{"formula": "rutile-type TiO2 with 2 Al and 1 Mo substituted on the Ti sublattice per 16-formula-unit cell", "case": "lowest arrangement found, stress-free, space group Cm, the ideal rutile cell's axes a ≤ b", "xc": "PBEsol on r²SCAN+rVV10 geometries", "remark": "not checked against measurements", "mean Born effective charge of Ti along a [e]": 5.88, "mean Born effective charge of Ti along b [e]": 5.88, "mean Born effective charge of Ti along c [e]": 7.37, "mean Born effective charge of Al along a [e]": 3.81, "mean Born effective charge of Al along b [e]": 3.81, "mean Born effective charge of Al along c [e]": 3.64}